an As vacancy near the interface of pseudomorphic In0.5Al0.5As on In0.5Ga0.5As(001), 8.1 Å into the In0.5Al0.5As from interface 2, at a site bonded to 2 Al + 2 In by HSE06 (remark: one site in one model; one charge is only metastable; the defect moves or rebonds away from this site; not converged with the cell's size; this method missed its lab check) -> transition level above valence band of In0.5Ga0.5As (-1/-3) 1.20 eV, transition level below conduction band of In0.5Ga0.5As (-1/-3) -0.69 eV, transition level above valence band of In0.5Al0.5As (-1/-3) 1.43 eV, transition level below conduction band of In0.5Al0.5As (-1/-3) -0.09 eV
H2O2 adsorbed on Rh(111) precovered with 3.0 CH2CHCH2 per nm², 1.01 nm² cell by rev-vdW-DF2 -> shortest bond from adsorbate O to surface Rh 2.31 Å, longest O-H bond length within the adsorbate 1.01 Å, O-O bond length within the adsorbate 1.48 Å
amorphous InGaZnO4, O atom (neighbours Ga at 1.85 Å (which has 4 O), Zn at 1.99 Å (4 O), Zn at 2.00 Å (4 O), In at 2.44 Å (5 O); 1.94 Å from the defect) at an O vacancy (charge +2; the missing O was bonded to 1 In and 2 Zn; nearest metals Zn at 2.0 Å, In at 2.2 Å, Zn at 2.4 Å, Ga at 2.7 Å and Ga at 2.7 Å) by HSE06 ΔSCF on r2SCAN geometries (remark: not checked against measurements; a learned potential made the glass; without the cell's charged background, about 0.2 eV higher per unit of positive charge) -> core-level O 1s binding-energy shift (relative to its element's mean in the defect-free film) 0.62 eV
fluorinated (001) surface of monoclinic HfO2 with a bridging F coverage of 7.6 nm⁻², surface Hf atom (bonded to 4 O and 2 F, and to F of the adsorbate; 1.0 Å below the adsorbate-free surface's top heavy atom) beside intact adsorbed MoF6, adsorbate coverage of 0.95 per nm² by PBEsol ΔSCF on r2SCAN+rVV10 geometries (remark: its lab check passed, but had no case like this; one of several forms of this termination; the surface is metastable, as it has a lower form; partly dissociated, with a bond stretched by over 18%; its calibration, in a metal, may not carry over; at best metastable, as a reacted form is lower; less sure for a transition metal in a compound) -> core-level Hf 4f7/2 binding energy (from the vacuum level of the adsorbate-free surface, calibrated to one measured line) 23.01 eV
hcp Ru symmetric tilt grain boundary with boundary plane (10-15) and tilt axis [1-210], elongated normal to the grain boundary at 0 K with transverse dimensions constrained, 60-site bicrystal of least width 2.7 Å, boundaries separated by 12 Å, 450 eV plane-wave cutoff, strain based on the clean bicrystal's length, positive values tensile by GGA-PBEsol -> normal stress (at 0% strain) 0.2 GPa, normal stress (at 3% strain) 13.9 GPa, normal stress (at 6% strain) 24.1 GPa, normal stress (at 9% strain) 30.4 GPa, normal stress (at 9.75% strain) 31.3 GPa
an adlayer of Me-amd on Al/Ru-terminated RuAl(110), 1.01 nm² cell, Me-amd: N,N'-dimethylacetamidinate by optB88-vdW//rev-vdW-DF2 (remark: not checked against measurements) -> mean formation energy per adsorbate (1.0 per nm², against CH4(g), NH3(g) and H2(g)) 2.71 eV, mean formation energy per adsorbate (2.0 per nm², against CH4(g), NH3(g) and H2(g)) 2.63 eV, mean formation energy per adsorbate (3.0 per nm², against CH4(g), NH3(g) and H2(g)) 2.79 eV, mean formation energy per adsorbate (3.9 per nm², against CH4(g), NH3(g) and H2(g)) 3.04 eV
Si-N bond breaking by H2O (H3PO4-assisted, aqueous, Si3N4 cluster model SiF3-NHSiH3), 3 added explicit waters, c(etchant) = 1 mol/L, along the associative path by B3LYP-D4/C-PCM (remark: this method missed its lab check; ωB97M-V's Si-N barriers are far below those from measured etch rates) -> Gibbs energy rise at 25 °C (between the two points that set ωB97M-V's barrier) 24.3 kJ/mol
cubic indium phosphide (F-43m), interstitial Cu atom (Cu_i), in the q = +1 charge state by r2SCAN + T-matrix (remark: not checked against measurements; the defect's scattering is probably a little low; a charged defect's resonance can depend on the cell's size; rough, as an atom is too loosely held to be harmonic) -> lowest resonant phonon-scattering frequency (sharp or broad, from the scattering phase shifts) 1.3 THz
amorphous phase of In-Ga-Zn-O with 10:1:1 cation stoichiometry, O atom (bonded to 3 In; 1.74 Å from the defect) at interstitial H (charge -1; as a hydroxyl; nearest metals In at 2.3 Å, Zn at 2.4 Å, In at 2.5 Å, In at 2.7 Å and In at 2.9 Å) by r²SCAN (remark: such values missed their lab check; a learned potential made the glass; it may ionize in a larger cell; metals trap two of the electrons, and in HSE06 such forms are almost never as stable as charge +1; includes a lasting rearrangement of the glass) -> quadrupole coupling C_Q of ¹⁷O 4.63 MHz, field-gradient asymmetry η 0.16
freestanding (001)-oriented ZrO2 thin film 6 cation layers thick, cut from the ferroelectric orthorhombic Pca2_1 phase, polar axis: c, cell: 1x2 (53 Å²), adsorbates per cell: 2 each of OH⁻ (positive face) and H⁺ (negative face), dopants per cell: 2 Nd on Zr sites (middle layers), O vacancies per cell: 1 by LDA on r2SCAN+rVV10 geometries (remark: not checked against measurements; includes a rearrangement of a face) -> solution energy (taking up hexagonal Nd2O3 and giving off monoclinic ZrO2) -0.113 eV per Nd
gas-phase dissociative ionization of SnH3[N(SiMe3)2] by electron impact into SnH3⁺, neutral N(SiMe3)2 and 2 electrons, hmds: bis(trimethylsilyl)amido by ωB97M-V//ωB97X-D3(BJ) (remark: not checked against measurements) -> thermochemical threshold energy at 0 K 10.98 eV
cubic boron arsenide, vanadium substituting for B, energetically preferred configuration in each charge state by HSE06 (remark: not checked against measurements) -> relaxation volume (charge 0) 17.9 Å³, slope of the formation energy with tensile biaxial strain in the (001) plane (charge 0) -248 meV/%, slope of the formation energy with tensile strain under uniaxial stress along [110] (charge 0) -122 meV/%
amorphous phase of In2O3, reaction In-O + H2S → In-SH + H-O of one molecule with one In-O bond, representative scissile bond of 2.15 Å, attacked In center 6-fold coordinated by O, departing O 3-fold by In, angled 90° and 119° from that bond by r2SCAN+rVV10 (remark: this method missed its lab check on reaction energies; a learned potential made the glass; other bonds change too; the search is unsure in glasses with a metal; the molecule falls apart with no barrier) -> reaction energy (from the free gas and the empty glass, negative if favourable) 1.58 eV
monoclinic zirconia (P21/c), Cu substituting for Zr (Cu_Zr), charge -1, atom: Cu with 4 O at 1.82 to 1.91 Å, part of the defect by r²SCAN (remark: the ground state's spin is unsure) -> Bader charge of Cu (ground state) 1.28 e
cubic yttrium oxide, Ge–N defect pair (Ge_Y–N_O), charge -1, spin 1/2, on the Y site with 6 O at a mean 2.28 Å, about C1 symmetry, nucleus: O with 3 Y at 2.19 to 2.20 Å, 2.9 Å from the atom with the most spin by HSE06 (remark: this charge is never the stable one) -> net p spin on the atom (in its PAW sphere) 0.024 electrons
shorted Hf0.5Zr0.5O2-based FeCAP (Pca21 phase, (111) orientation) with Pt(111) electrodes, 6 cation planes thick, ordered alloy, fcc Pt strained to fit the film, abrupt single-domain model, polarization counted from cubic fluorite, with Nb in place of all the outermost cations and 1/2 O added for each outermost cation at its top interface, polarized away from the top interface by LDA on r2SCAN+rVV10 geometries (remark: not checked against measurements; an electrode reconstructed) -> out-of-plane electric field in the film (negative if it opposes the polarization) 2.6 MV/cm
Sc at the (310)[001] Σ5 STGB of bcc Mo, solute coverage 1.27 atoms/nm² by GGA-PBEsol (remark: the same calculation in r2SCAN missed its lab check) -> segregation energy from its most stable site in bulk Mo (negative if bound) (most stable site) -0.29 eV
Al2SbAs (P-4m2), Gd substituting for Al (Gd_Al), ordered compound, μi set to the pure elements by HSE06 (remark: the guest's 4f shell is frozen; not checked against measurements) -> formation energy with Fermi level in mid gap -0.23 eV, most stable charge with Fermi level in mid gap 0.00 e, formation energy with Fermi level at valence band top (charge 0) -0.23 eV
hafnium (Hf) (P63/mmc), cleavage along the (10-11) plane, bulk interplanar distance at the cut d = 2.02 Å by r²SCAN (remark: r2SCAN probably overstates the clean faces' magnetism) -> largest atomic magnetic moment (at a rigid opening of 0.8 Å) 0.24 μB, largest atomic magnetic moment (at a rigid opening of 1.05 Å) 0.24 μB, largest atomic magnetic moment (at a rigid opening of 3.6 Å) 0.14 μB, largest atomic magnetic moment (rigidly separated, far apart) 0.24 μB
the reaction Si3H8* → SiH3SiH2* + SiH3* on Si-terminated IrSi(011) (axes b < a < c) precovered with 7.6 Si per nm², 1.57 nm² cell by rev-vdW-DF2 -> Si-Si distance in the transition state (breaking bond) 2.49 Å, magnitude of the transition state's imaginary frequency (rigid slab) 170 cm-1, net Bader charge on the adsorbate in the transition state -0.03 e, zero-point correction to the forward barrier -0.04 eV
interstitial Zr in amorphous InGaZnO4, net charge +4, Fermi energy at midgap, cell average over ground-state sites by r2SCAN+rVV10 on r2SCAN geometries (remark: not checked against measurements; a learned potential made the glass) -> solution energy (against bulk Zr) -8.90 eV, solution energy (against a free Zr atom) -14.86 eV
amorphous In-Zn oxide (In:Zn = 1:3), O atom (bonded to 1 In and 3 Zn; 3.25 Å from the defect) at an O vacancy holding one H (charge +1; as H on metal; the missing O was bonded to 4 Zn; nearest metals Zn at 1.9 Å, Zn at 2.0 Å, Zn at 2.0 Å, Zn at 3.0 Å and Zn at 3.5 Å) by r²SCAN (remark: such values missed their lab check; a learned potential made the glass; the sign means little, as η is near 1) -> quadrupole coupling C_Q of ¹⁷O -1.49 MHz, field-gradient asymmetry η 0.90
H-passivated Si(111), reaction GeH3SiH3(g) + H* → GeH3* + SiH4(g) (exchange with a surface group; the molecule's Ge atom gives one of its own H atoms to the leaving group, and takes the surface's) at a surface Si atom, cell area 1.15 nm² by transition-state theory on rev-vdW-DF2//r2SCAN+rVV10 (remark: not checked against measurements) -> log10 of the rate of crossing the barrier in s⁻¹ (from the gas at 1 Torr, per free site, 400 °C) -5.8, log10 of the rate of crossing the barrier in s⁻¹ (from the gas at 1 Torr, per free site, 600 °C) -3.7, log10 of the rate of crossing the barrier in s⁻¹ (from the gas at 1 Torr, per free site, 800 °C) -2.4, log10 of the rate of crossing the barrier in s⁻¹ (from the gas at 1 Torr, per free site, 1000 °C) -1.4, log10 of the rate constant of crossing the barrier in s⁻¹ (from the adsorbed state, 400 °C) 3.0, log10 of the rate constant of crossing the barrier in s⁻¹ (from the adsorbed state, 600 °C) 5.3
Mg+Hf co-substituted Al0.75Sc0.25N in the zinc blende structure (cation site fractions: Mg 8.33%, Hf 8.33%), no applied stress, one SQS realization with cell contents Al28Sc12Hf4Mg4N48 by GGA-PBEsol (remark: not checked against measurements) -> lattice constant a 4.567 Å